Simulation summary

otherwise H-covered Si(001)-2×1, reaction Si3H8(g) → Si2H5* + SiH3* (dissociative adsorption) at the two atoms of one dimer (bare Si and bare Si), 2.36 nm² cell
functional: HSE06-D3(BJ)//r2SCAN+rVV10
remark: not checked against measurements
energy of adsorption before reaction, with negative values for bound states: -0.89 eV
reaction energy with the separated reactants as the zero of energy, to the product: -3.04 eV

α-cristobalite SiO2(101) with a single-silanol surface concentration of 4.9 × 10¹⁴ cm⁻², reaction O-InMe2* + H → O-InMe(CH2)* + H2 (hydrogen abstraction by a radical; following O-H* + InMe3 → O-InMe2* + CH4; the grafted In is bonded to one O and one OH of the surface), 1.63 nm² surface cell
functional: HSE06-D3(BJ)//r2SCAN+rVV10
remark: not checked against measurements; no other adsorption site was searched
energy change on reactant adsorption (adsorbed minus separated): 0.02 eV